Relaxed structures from a DFT study of interstitial Au in HfZrO4 (P21)

They can include metastable forms and reference structures, such as a clean host or a free molecule. Learned potentials proposed many of the starting structures, and made any amorphous part.

A periodic cell (AuHf16O64Zr16, charge -2, atomic moments summing to 0.7 μB), relaxed in r2SCAN with forces of up to 0.35 eV/Å left:
97
Lattice="-0.0046 0 10.5321 10.0993 0 5.2652 -0.0023 10.1551 5.266" pbc="T T T"
O 2.147 0.717 1.946
Zr 1.173 2.601 2.422
Zr 3.864 0.006 2.79
O 2.845 3.248 3.335
O 0.208 1.348 3.863
O 5.206 1.309 3.864
O 0.172 6.378 3.912
O 0.217 3.874 3.994
O 2.864 0.71 4.577
O 7.918 0.731 4.627
O 2.888 5.842 4.585
Hf 3.789 2.505 5.116
Hf 1.205 5.109 5.416
Hf 1.202 0.068 5.498
Hf 6.199 0.123 5.459
O 7.074 3.121 5.911
O 2.155 3.266 5.956
O 2.21 8.374 6.003
O 4.796 1.315 6.514
O 9.87 1.311 6.463
O 4.744 6.407 6.573
O 4.757 3.832 6.728
O 2.173 0.756 7.224
O 2.159 5.734 7.243
O 7.114 5.72 7.192
O 7.151 0.751 7.266
Zr 1.153 2.608 7.757
Zr 6.227 2.587 7.763
Zr 1.171 7.599 7.77
Zr 6.247 7.65 7.775
Zr 8.923 0.092 8.032
Zr 3.869 0.046 8.103
Zr 8.918 5.125 8.078
Zr 3.858 5.139 8.175
O 8.005 3.201 8.528
O 2.92 3.235 8.605
O 2.928 8.288 8.628
O 7.943 8.268 8.672
O 0.231 1.291 9.182
O 5.23 1.307 9.16
O 0.296 3.868 9.214
O 5.259 6.412 9.218
O 5.269 3.86 9.346
O 0.324 6.537 9.338
O 0.271 9.053 9.31
O 5.241 8.948 9.364
O 7.882 5.691 9.781
O 2.853 0.697 9.872
O 7.955 0.723 9.868
O 2.905 5.811 9.922
Hf 8.979 2.542 10.297
Hf 3.835 2.549 10.351
Hf 3.892 7.668 10.411
Hf 8.784 7.526 10.52
Hf 1.134 0.002 10.724
Hf 6.251 0.03 10.733
Hf 1.15 5.141 10.704
Hf 6.205 5.048 10.832
O 7.261 3.204 11.118
O 2.111 3.246 11.175
O 2.192 8.391 11.27
O 7.242 8.63 11.253
O 4.858 1.29 11.743
O 10.032 6.342 11.729
O 9.905 1.306 11.761
O 4.642 3.775 11.823
O 9.921 3.794 11.782
O 4.886 6.405 11.822
O 7.606 6.456 12.027
O 4.854 8.934 11.964
O 9.902 8.881 11.989
O 7.156 0.638 12.492
O 2.148 5.79 12.493
O 6.555 4.632 12.918
Zr 6.188 2.575 12.981
Zr 8.59 4.833 12.962
Zr 6.289 7.73 13.005
Zr 1.154 7.655 13.086
Zr 3.915 5.101 13.323
Zr 8.888 0.09 13.422
O 8.142 2.806 13.673
O 2.893 8.343 13.903
O 7.955 8.462 13.953
O 5.236 6.399 14.475
O 5.246 8.937 14.63
O 5.065 3.789 14.673
O 0.164 8.905 14.651
Au 8.256 5.483 15.365
Hf 8.895 2.623 15.573
Hf 3.872 7.679 15.647
Hf 9.038 7.938 15.678
Hf 5.89 5.038 16.05
O 7.271 8.402 16.558
O 9.869 6.459 17.095
O 9.895 3.872 17.157
O 4.879 8.908 17.214
O 9.955 8.989 17.272

A periodic cell (AuHf16O64Zr16, charge -3), relaxed in r2SCAN with forces of up to 0.33 eV/Å left:
97
Lattice="-0.0046 0 10.5321 10.0993 0 5.2652 -0.0023 10.1551 5.266" pbc="T T T"
O 0.007 1.295 1.167
O 2.185 0.639 1.988
Zr 1.208 2.532 2.512
Zr 3.881 0.062 2.924
O 2.962 3.218 3.373
O 0.222 1.38 3.947
O 0.237 6.423 3.894
O 5.265 1.349 3.953
O 0.324 3.949 4.053
O 7.933 0.575 4.553
O 2.882 0.765 4.648
O 2.888 5.802 4.596
Hf 3.935 2.587 5.165
Hf 1.126 0.064 5.418
Hf 1.227 5.138 5.508
O 2.22 3.307 6.008
O 7.259 3.547 5.99
O 2.174 8.33 5.965
O 4.945 1.295 6.546
O 4.805 6.388 6.545
O 4.881 3.836 6.735
O 7.704 1.411 6.801
O 2.157 0.734 7.218
O 2.197 5.81 7.244
O 7.169 5.826 7.297
Zr 1.164 2.587 7.816
Zr 6.357 2.599 7.79
Zr 1.184 7.669 7.759
Zr 6.241 7.671 7.775
Zr 3.884 0.026 8.044
Zr 8.959 5.19 8.038
Zr 3.903 5.115 8.124
O 8.037 8.263 8.527
O 2.968 8.293 8.616
O 2.9 3.274 8.652
O 7.983 3.441 8.687
O 0.173 1.293 9.145
O 5.184 1.306 9.169
O 0.273 6.357 9.205
O 5.263 6.39 9.186
O 0.395 8.914 9.21
O 0.18 3.823 9.41
O 5.275 3.861 9.404
O 5.283 8.959 9.372
O 2.88 0.768 9.86
O 2.889 5.778 9.899
O 8.008 5.773 9.895
Au 8.228 0.452 10.199
Hf 8.98 7.62 10.325
Hf 3.889 2.609 10.388
Hf 8.993 2.904 10.411
Hf 3.875 7.64 10.381
Hf 1.214 0.017 10.675
Hf 1.156 5.092 10.736
Hf 6.268 5.146 10.759
Hf 6.289 10.092 10.873
O 7.181 8.127 11.064
O 2.171 8.357 11.21
O 2.23 3.301 11.282
O 7.296 3.402 11.338
O 4.756 1.341 11.833
O 9.896 1.399 11.785
O 4.864 6.372 11.783
O 9.937 6.388 11.774
O 9.916 8.89 11.79
O 4.71 8.86 11.876
O 4.898 3.842 11.969
O 9.98 3.923 12.028
O 7.103 0.631 12.531
O 7.174 5.724 12.531
O 2.165 5.795 12.498
O 6.748 9.677 12.887
Zr 1.197 7.673 12.975
Zr 6.27 7.656 13.002
Zr 6.254 2.574 13.056
Zr 8.765 10.015 13.114
Zr 8.923 0.034 13.328
Zr 3.893 5.097 13.346
Zr 8.914 5.185 13.449
O 8.246 7.867 13.665
O 7.957 3.181 13.949
O 2.857 8.339 13.898
O 5.231 6.398 14.428
O 0.229 8.941 14.539
O 5.1 8.882 14.649
O 5.261 3.883 14.652
O 7.936 5.812 15.18
Hf 8.9 7.749 15.585
Hf 3.828 7.593 15.66
Hf 8.805 2.454 15.794
Hf 6.226 5.203 16.025
Hf 5.899 10.131 16.031
O 7.046 8.137 16.455
O 9.894 6.403 17.01
O 9.963 8.936 17.194
O 9.925 3.815 17.27
O 4.762 8.917 17.26

A periodic cell (AuHf16O64Zr16, charge +4, atomic moments summing to 0.9 μB), relaxed in r2SCAN with forces of up to 0.23 eV/Å left:
97
Lattice="-0.0046 0 10.5321 10.0993 0 5.2652 -0.0023 10.1551 5.266" pbc="T T T"
O 2.176 0.618 1.826
Zr 1.283 2.362 2.622
O 2.889 3.339 3.393
O 0.105 1.156 3.816
O 5.212 1.245 3.826
O 0.201 6.311 3.794
O 0.12 3.718 4.286
O 2.747 0.829 4.411
O 7.868 0.738 4.506
O 2.906 5.819 4.635
Hf 3.897 2.524 5.062
Hf 1.206 5.025 5.346
O 2.219 8.408 5.899
O 2.26 3.224 5.985
O 7.337 3.337 6.037
O 4.839 1.254 6.442
O 9.935 1.267 6.425
O 4.904 6.358 6.464
O 4.934 3.79 6.669
O 2.216 0.491 7.017
O 0.028 3.801 6.981
O 7.204 0.724 7.112
O 7.216 5.808 7.183
O 2.346 5.858 7.175
Zr 1.347 2.164 7.609
Zr 1.159 7.771 7.583
Zr 6.264 2.494 7.719
Zr 6.273 7.655 7.708
Zr 4.168 5.112 8.013
Zr 3.873 10.109 8.028
Zr 8.869 5.053 8.123
Au 1.344 4.85 8.543
O 2.796 3.423 8.563
O 2.867 8.308 8.599
O 7.956 8.35 8.58
O 7.873 3.251 8.682
O 0.085 6.352 8.825
O 0.116 1.319 9.057
O 5.208 1.273 9.128
O 5.282 6.373 9.153
O 0.171 8.794 9.233
O 5.237 3.802 9.33
O 5.228 8.882 9.284
O 2.717 0.954 9.598
O 7.83 0.738 9.748
O 0.07 3.961 9.757
O 7.893 5.849 9.835
O 2.877 5.704 9.943
Hf 8.833 2.432 10.348
Hf 8.942 7.607 10.323
Hf 3.912 2.534 10.39
Hf 3.869 7.634 10.361
Hf 1.159 0.049 10.61
Hf 1.152 10.04 10.564
Hf 6.205 10.131 10.647
Hf 6.22 5.107 10.697
Hf 1.263 4.952 11.218
O 2.154 8.264 11.167
O 7.256 8.377 11.206
O 2.286 3.199 11.358
O 7.438 3.467 11.389
O 9.967 1.239 11.649
O 10.026 6.339 11.594
O 4.835 1.261 11.699
O 4.818 6.339 11.713
O 9.882 8.915 11.826
O 4.936 3.796 11.936
O 4.841 8.88 11.867
O 7.24 0.772 12.354
O 7.144 5.886 12.403
O 2.259 5.884 12.629
Zr 6.217 2.508 13.009
Zr 1.163 7.685 13.001
Zr 6.214 7.671 12.958
Zr 8.648 4.973 13.232
Zr 3.928 10.116 13.31
Zr 8.858 10.111 13.258
Zr 3.973 5.088 13.381
O 7.9 3.218 13.938
O 7.914 8.324 13.86
O 2.897 8.363 13.876
O 5.274 6.366 14.402
O 0.202 8.912 14.531
O 5.243 8.9 14.546
O 5.288 3.797 14.61
O 7.896 5.817 15.041
Hf 3.885 7.613 15.598
Hf 8.892 7.575 15.61
Hf 8.862 2.445 15.662
Hf 6.202 10.135 15.933
Hf 6.271 5.082 15.961
O 7.264 8.366 16.472
O 9.91 6.319 16.979
O 9.885 8.88 17.124
O 4.879 8.878 17.155
O 10.082 3.761 17.557
Zr 8.889 10.146 18.533

A periodic cell (AuHf16O64Zr16, charge +2, atomic moments summing to 0.9 μB), relaxed in r2SCAN with forces of up to 0.21 eV/Å left:
97
Lattice="-0.0046 0 10.5321 10.0993 0 5.2652 -0.0023 10.1551 5.266" pbc="T T T"
O 2.12 0.611 2.025
Zr 0.914 2.574 2.5
O 2.65 3.37 3.473
O 5.299 1.15 3.878
O 0.14 1.269 3.89
O 0.181 6.344 3.904
O 0.133 3.829 4.077
O 2.84 0.714 4.622
O 7.912 0.746 4.564
O 2.849 5.848 4.614
Hf 3.871 2.512 5.195
Hf 1.169 5.079 5.458
O 7.22 3.252 5.938
O 2.171 3.278 5.964
O 2.215 8.393 6.032
O 4.859 1.235 6.432
O 9.882 1.273 6.491
O 4.846 6.361 6.5
O 4.851 3.798 6.689
O 2.136 0.722 7.203
O 7.219 0.694 7.184
O 2.142 5.797 7.2
O 7.175 5.761 7.206
Zr 1.112 2.547 7.716
Zr 6.25 2.533 7.719
Zr 1.132 7.609 7.736
Zr 6.251 7.587 7.778
Zr 3.873 5.122 8.052
Zr 8.882 5.119 8.1
Zr 3.838 9.88 8.286
O 2.853 3.28 8.495
O 7.944 3.239 8.61
O 7.94 8.318 8.648
O 2.863 8.165 8.717
O 5.157 1.251 8.974
O 0.178 1.27 9.15
O 0.19 6.349 9.17
O 5.236 6.316 9.176
O 0.183 3.814 9.321
O 5.263 3.798 9.313
O 0.2 8.882 9.349
O 5.222 8.781 9.442
O 2.827 0.706 9.813
O 7.865 0.761 9.824
O 2.876 5.721 9.877
O 7.883 5.828 9.853
Hf 3.818 2.511 10.064
Hf 8.892 2.545 10.386
Hf 8.93 7.619 10.392
Hf 3.859 7.506 10.477
Hf 1.156 0 10.704
Hf 1.163 5.061 10.707
Hf 6.233 5.06 10.724
Hf 1.146 10.143 10.742
Hf 6.251 10.134 10.721
O 2.083 3.212 11.138
O 7.255 3.297 11.266
O 7.274 8.348 11.279
O 2.22 8.376 11.294
O 5.029 1.395 11.474
O 9.878 1.269 11.746
O 4.871 6.319 11.811
O 9.898 6.357 11.766
O 9.888 3.822 11.928
O 9.904 8.895 11.938
O 4.907 3.867 12.048
O 4.892 8.843 11.976
O 7.243 0.68 12.454
O 2.173 5.783 12.455
O 7.219 5.793 12.47
Au 3.614 2.219 12.673
Zr 6.364 2.476 13.044
Zr 1.175 7.599 13.028
Zr 6.264 7.615 13.034
Zr 3.832 10.088 13.274
Zr 8.922 5.108 13.355
Zr 3.881 5.196 13.421
Zr 8.889 10.131 13.351
O 7.96 3.272 13.896
O 2.898 8.262 13.91
O 7.942 8.329 13.933
O 5.26 6.362 14.461
O 5.152 3.782 14.641
O 0.207 8.882 14.622
O 5.231 8.883 14.634
O 7.898 5.808 15.126
Hf 8.916 2.541 15.631
Hf 3.871 7.645 15.685
Hf 8.941 7.597 15.669
Hf 6.208 5.06 15.978
Hf 6.269 10.087 15.952
O 7.254 8.328 16.537
O 9.899 6.342 17.044
O 9.822 3.834 17.186
O 9.917 8.874 17.222
O 4.885 8.92 17.274
Zr 8.933 10.141 18.624

A periodic cell (AuHf16O64Zr16, charge -1), relaxed in r2SCAN with forces of up to 0.22 eV/Å left:
97
Lattice="-0.0046 0 10.5321 10.0993 0 5.2652 -0.0023 10.1551 5.266" pbc="T T T"
O 2.152 0.624 1.909
Zr 1.178 2.481 2.505
O 2.906 3.229 3.327
O 0.156 1.216 3.843
O 5.289 1.313 3.843
O 0.246 6.292 3.869
O 0.188 3.742 4.097
O 2.893 0.736 4.526
O 2.866 5.766 4.567
Hf 3.912 2.552 5.07
Hf 6.203 0.027 5.384
Hf 1.181 4.997 5.421
O 2.124 8.282 5.844
O 7.257 3.18 5.946
O 2.229 3.227 5.959
O 9.907 1.241 6.433
O 4.863 1.283 6.463
O 4.823 6.32 6.494
O 4.884 3.795 6.64
O 2.21 0.631 7.163
O 7.198 0.641 7.152
O 2.172 5.738 7.16
O 7.159 5.553 7.288
Zr 1.245 7.616 7.606
Zr 1.191 2.47 7.729
Zr 6.259 2.552 7.724
Zr 6.236 7.625 7.793
Zr 3.887 5.086 8.035
Zr 3.918 10.154 8.03
Zr 3.918 0.031 8.06
Zr 8.931 5.004 8.118
O 8.133 7.999 8.498
O 2.934 8.243 8.545
O 7.973 3.114 8.637
O 2.912 3.221 8.591
O 0.158 1.241 9.094
O 0.346 6.268 9.077
O 5.249 1.331 9.161
O 5.223 6.378 9.152
O 0.358 8.878 9.19
O 0.231 3.762 9.329
O 5.263 3.849 9.295
O 5.171 8.896 9.353
O 7.89 0.558 9.77
O 2.864 0.746 9.817
O 2.907 5.73 9.853
O 7.942 5.771 9.854
Hf 3.894 2.576 10.322
Hf 3.844 7.606 10.348
Hf 8.975 7.569 10.322
Hf 8.8 2.392 10.489
Hf 1.247 4.965 10.716
Hf 6.208 5.16 10.67
Hf 1.233 10.154 10.653
Hf 6.204 0.127 10.841
O 7.233 8.329 11.116
O 2.205 3.203 11.243
O 7.23 3.504 11.18
O 2.136 8.277 11.18
O 10.061 1.216 11.672
O 9.923 6.297 11.711
O 4.85 6.408 11.747
O 4.867 1.363 11.796
O 9.91 8.869 11.834
O 4.844 3.879 11.893
O 4.842 8.915 11.879
O 9.922 3.733 11.968
O 7.653 1.401 12.072
O 2.187 5.759 12.454
O 7.195 5.822 12.467
Zr 6.242 7.661 12.888
Zr 6.252 2.69 12.957
Zr 1.174 7.612 13.009
Zr 3.873 5.106 13.34
Zr 8.924 5.059 13.295
Zr 8.93 10.123 13.27
O 8.107 8.182 13.737
O 2.914 8.297 13.821
O 7.931 3.308 13.907
O 5.237 6.384 14.37
O 0.2 8.883 14.506
O 5.257 8.959 14.512
O 5.255 3.854 14.59
O 7.893 0.688 15.004
O 8.064 5.651 15.123
Hf 9.372 7.502 15.523
Hf 8.954 2.509 15.576
Hf 3.858 7.606 15.585
Au 6.943 7.8 15.79
Hf 1.149 10.154 15.896
Hf 6.283 5.033 16.015
O 9.99 6.272 17.002
O 4.642 8.902 17.038
O 9.889 8.847 17.081
O 9.931 3.751 17.217
O 6.738 9.623 18.004
Zr 8.729 10.069 18.47

A periodic cell (AuHf16O64Zr16, charge -1), relaxed in r2SCAN with forces of up to 0.17 eV/Å left:
97
Lattice="-0.0046 0 10.5321 10.0993 0 5.2652 -0.0023 10.1551 5.266" pbc="T T T"
Au 1.859 0.329 2.386
Zr 1.043 2.85 2.499
O 2.847 3.231 3.392
O 0.161 1.371 3.916
O 0.161 6.383 3.928
O 5.33 1.351 3.994
O 0.142 3.9 4.122
O 2.923 0.681 4.639
O 7.882 0.681 4.629
O 2.867 5.677 4.651
Hf 3.836 2.579 5.148
Hf 1.151 0.033 5.494
Hf 1.147 5.113 5.545
Hf 6.217 0.063 5.557
O 1.934 7.93 5.866
O 2.143 3.188 6.043
O 7.169 3.252 5.984
O 9.894 1.399 6.54
O 4.841 6.418 6.479
O 4.809 1.339 6.562
O 4.828 3.885 6.687
O 7.16 5.773 7.207
O 2.108 0.542 7.271
O 7.168 0.75 7.272
O 2.082 5.74 7.284
Zr 1.165 7.622 7.72
Zr 6.283 7.603 7.734
Zr 6.174 2.616 7.776
Zr 1.274 2.48 7.924
Zr 8.901 0.059 8.07
Zr 3.87 5.227 8.085
Zr 8.86 5.165 8.135
Zr 4.259 10.133 8.157
O 7.925 3.284 8.646
O 2.903 3.52 8.62
O 3.014 8.218 8.552
O 7.978 8.29 8.615
O 5.119 1.321 9.218
O 0.166 6.367 9.159
O 5.258 6.411 9.187
O 5.251 3.881 9.346
O 0.201 8.954 9.312
O 0.173 3.79 9.396
O 5.351 8.91 9.388
O 2.327 1.493 9.612
O 7.872 0.769 9.875
O 2.86 5.869 9.924
O 7.869 5.859 9.882
Hf 8.913 2.578 10.435
Hf 3.802 2.692 10.364
Hf 3.86 7.658 10.399
Hf 8.941 7.671 10.401
Hf 6.16 0.045 10.684
Hf 1.13 5.139 10.697
Hf 6.191 5.136 10.744
O 2.128 8.325 11.174
O 7.208 3.301 11.264
O 2.159 3.415 11.342
O 7.221 8.359 11.265
O 4.769 1.343 11.791
O 9.88 1.291 11.763
O 4.83 6.401 11.769
O 9.811 6.363 11.806
O 9.841 8.956 11.857
O 9.893 3.817 11.996
O 4.818 3.888 11.956
O 4.838 8.944 11.954
O 7.093 0.734 12.498
O 2.008 5.694 12.53
O 7.164 5.755 12.511
Zr 6.185 2.644 13.014
Zr 1.146 7.604 12.967
Zr 6.232 7.636 13.023
Zr 8.831 0.013 13.283
Zr 3.795 5.148 13.376
Zr 8.9 5.081 13.366
Zr 3.843 10.082 13.448
O 3.02 7.947 13.656
O 7.995 8.329 13.849
O 7.887 3.265 13.918
O 10.077 1.253 14.358
O 5.211 6.36 14.436
O 0.222 8.884 14.481
O 5.415 8.874 14.533
O 5.188 3.85 14.599
O 7.872 5.845 15.137
O 3.244 9.634 15.384
Hf 3.796 7.646 15.59
Hf 8.914 7.667 15.617
Hf 8.868 2.521 15.658
Hf 1.282 10.092 15.702
Hf 6.168 5.105 15.961
O 7.282 8.407 16.522
O 9.859 6.42 17.023
O 9.779 3.942 17.19
O 4.967 8.901 17.231
O 9.885 8.929 17.156

A periodic cell (AuHf32O128Zr32, charge +3), relaxed in r2SCAN:
193
Lattice="10.1016 -10.1551 -0.0009 -10.1016 -10.1551 0.0009 -10.097 0 -10.5312" pbc="T T T"
Hf -13.982 -15.235 -10.351
Hf -19.063 -10.179 -10.353
Hf -13.952 -10.194 -10.381
Hf -8.913 -10.166 -10.353
Hf -3.852 -10.147 -10.354
Hf -13.757 -5.187 -10.403
Hf -8.917 -5.082 -10.354
Hf -9.213 -15.174 -10.343
Au -6.414 -15.501 -9.968
O -7.792 -16.969 -9.948
O -12.959 -11.952 -9.822
O -7.885 -11.963 -9.811
O -2.828 -11.949 -9.826
O -12.896 -6.911 -9.799
O -7.9 -6.89 -9.827
O -2.84 -6.885 -9.824
O -7.892 -1.784 -9.826
O -5.227 -13.963 -9.53
O -15.3 -8.83 -9.393
O -10.402 -13.928 -9.278
O -10.287 -8.894 -9.328
O -5.235 -8.905 -9.33
O -0.181 -8.874 -9.317
O -10.295 -3.8 -9.327
O -5.245 -3.799 -9.324
O -10.262 -16.508 -9.119
O -5.214 -11.463 -9.149
O -15.331 -11.401 -9.131
O -10.273 -11.424 -9.134
O -0.168 -11.414 -9.135
O -5.231 -6.354 -9.118
O -10.279 -6.349 -9.121
O -5.077 -16.365 -8.824
O -7.891 -19.51 -8.681
O -13.018 -14.545 -8.581
O -2.868 -14.506 -8.643
O -12.987 -9.469 -8.611
O -7.935 -9.459 -8.608
O -2.874 -9.448 -8.618
O -7.945 -4.373 -8.6
O -8.059 -14.572 -8.482
Zr -3.805 -12.695 -8.057
Zr -8.906 -7.614 -8.062
Zr -3.87 -7.609 -8.062
Zr -8.907 -2.546 -8.06
Zr -8.947 -17.782 -8.01
Zr -13.979 -12.69 -8.049
Zr -8.913 -12.679 -8.029
Zr -13.908 -7.692 -7.994
Zr -11.325 -15.22 -7.683
Zr -16.339 -10.155 -7.745
Zr -11.262 -10.16 -7.733
Zr -6.225 -10.162 -7.743
Zr -1.179 -10.147 -7.739
Zr -11.258 -5.064 -7.721
Zr -6.232 -5.079 -7.733
Zr -6.332 -15.246 -7.331
O -12.253 -11.988 -7.182
O -7.185 -12.022 -7.171
O -2.156 -11.982 -7.19
O -12.279 -6.877 -7.157
O -7.205 -6.916 -7.187
O -2.154 -6.914 -7.178
O -7.211 -1.813 -7.193
O -7.243 -17.083 -7.127
O -14.992 -8.898 -6.674
O -9.921 -8.884 -6.665
O -4.858 -8.898 -6.693
O 0.203 -8.886 -6.679
O -9.916 -3.807 -6.66
O -4.872 -3.812 -6.676
O -9.932 -13.957 -6.622
O -4.862 -13.964 -6.644
O -14.953 -11.426 -6.472
O -9.892 -11.421 -6.47
O -4.826 -11.424 -6.482
O 0.19 -11.422 -6.472
O -4.852 -6.357 -6.465
O -9.909 -6.342 -6.462
O -9.916 -16.508 -6.445
O -4.929 -16.522 -6.288
O -2.206 -14.483 -5.97
O -12.322 -9.391 -5.987
O -7.243 -9.432 -5.987
O -2.175 -9.419 -5.983
O 2.84 -9.443 -5.981
O -7.259 -4.328 -5.969
O -2.201 -4.333 -5.951
O -7.303 -14.428 -5.808
Hf -6.22 -7.644 -5.454
Hf -11.27 -12.679 -5.436
Hf -1.164 -12.7 -5.424
Hf -6.184 -12.64 -5.394
Hf -11.269 -7.615 -5.425
Hf -1.173 -7.634 -5.427
Hf -6.224 -2.536 -5.446
Hf -6.25 -17.841 -5.344
Hf -13.961 -10.184 -5.091
Hf -3.841 -10.162 -5.123
Hf 1.175 -10.175 -5.093
Hf -8.926 -10.148 -5.104
Hf -8.923 -5.079 -5.104
Hf -3.873 -5.09 -5.116
Hf -9.006 -15.241 -5.034
Hf -3.847 -15.247 -5.045
O -2.833 -11.968 -4.562
O 2.193 -11.963 -4.562
O -7.881 -6.858 -4.571
O -2.833 -6.886 -4.566
O -2.852 -1.811 -4.565
O -2.827 -17.024 -4.534
O -7.853 -11.901 -4.526
O 2.198 -6.861 -4.543
O -5.247 -13.975 -4.052
O -0.19 -13.963 -4.053
O -10.296 -8.883 -4.068
O -5.223 -8.919 -4.114
O -0.178 -8.89 -4.067
O 4.88 -8.916 -4.056
O -5.243 -3.834 -4.117
O -0.23 -3.802 -4.037
O -0.173 -16.5 -3.859
O -5.186 -11.453 -3.892
O 4.863 -11.451 -3.866
O -10.271 -11.427 -3.88
O -0.181 -11.426 -3.863
O -5.205 -6.378 -3.879
O -0.192 -6.355 -3.853
O -5.222 -16.529 -3.779
O -2.856 -9.451 -3.373
O -7.935 -9.419 -3.377
O 2.187 -9.429 -3.366
O -2.88 -19.619 -3.347
O -7.991 -14.559 -3.292
O -2.889 -14.529 -3.321
O 2.165 -14.516 -3.329
O -2.909 -4.405 -3.33
Zr -3.859 -17.775 -2.767
Zr -8.921 -12.706 -2.789
Zr -3.858 -12.71 -2.777
Zr 1.17 -12.678 -2.813
Zr -8.931 -7.617 -2.823
Zr -3.814 -7.64 -2.83
Zr 1.198 -7.612 -2.786
Zr -3.861 -2.561 -2.809
Zr -6.26 -10.257 -2.585
Zr -6.215 -5.115 -2.603
Zr -1.201 -15.238 -2.474
Zr -11.281 -10.162 -2.485
Zr -1.165 -10.146 -2.473
Zr 3.886 -10.129 -2.489
Zr -1.164 -5.069 -2.477
Zr -6.241 -15.239 -2.446
O -7.19 -6.936 -1.98
O -2.154 -17.069 -1.913
O -7.188 -12.057 -1.946
O -2.162 -11.972 -1.916
O 2.882 -11.963 -1.936
O -2.15 -6.892 -1.897
O 2.899 -6.937 -1.905
O -2.148 -1.848 -1.929
O -4.884 -8.996 -1.518
O -4.992 -3.823 -1.491
O -4.862 -13.983 -1.393
O 0.143 -13.95 -1.382
O -9.908 -8.888 -1.4
O 0.198 -8.891 -1.398
O 5.243 -8.888 -1.396
O 0.189 -3.805 -1.386
O -4.855 -16.511 -1.165
O 0.166 -16.501 -1.183
O -4.855 -11.459 -1.209
O -9.895 -11.424 -1.21
O 0.202 -11.424 -1.206
O 5.287 -11.4 -1.23
O -4.78 -6.456 -1.204
O 0.209 -6.344 -1.203
O -7.28 -9.534 -0.794
O -2.198 -14.494 -0.686
O 2.649 -14.425 -0.713
O 2.874 -9.459 -0.698
O -2.206 -9.407 -0.716
O 7.916 -9.429 -0.706
O 2.858 -4.354 -0.674
O -2.168 -4.303 -0.73
Hf -6.214 -7.907 -0.399
Hf -1.207 -17.805 -0.175
Hf -6.222 -12.709 -0.164
Hf -1.204 -12.653 -0.175
Hf 3.894 -12.536 -0.242
Hf -1.117 -7.637 -0.176
Hf 3.881 -7.627 -0.156
Hf -1.146 -2.516 -0.173
